Simulation summary

Q: What does transition-state theory on RPBE with r²SCAN+rVV10's prefactor give for a single platinum atom on the (110) face of silver (remark: the same calculation in r2SCAN+rVV10 missed its lab check on barriers; the adatom is metastable, as it's lower once it enters or rearranges the surface)?
A: The per-path rate constant for hopping in the direction with the second-lowest barrier at 25 °C is 6.1e-15 s⁻¹, the per-path rate constant for hopping in the direction with the second-lowest barrier at 100 °C is 1.3e-09 s⁻¹, the per-path rate constant for hopping in the direction with the second-lowest barrier at 250 °C is 0.0015 s⁻¹ and the per-path rate constant for hopping in the direction with the second-lowest barrier at 400 °C is 3.5 s⁻¹.

Task: estimate the transition-state theory on PBEsol result for a single hydrogen atom on the (211) face of tungsten (remark: the same calculation in r2SCAN+rVV10 missed its lab check on barriers).
Answer: per-path rate constant for hopping in the direction with the second-lowest barrier at 25 °C 35 s⁻¹, per-path rate constant for hopping in the direction with the second-lowest barrier at 100 °C 7300 s⁻¹, per-path rate constant for hopping in the direction with the second-lowest barrier at 250 °C 3.3e+06 s⁻¹ and per-path rate constant for hopping in the direction with the second-lowest barrier at 400 °C 1e+08 s⁻¹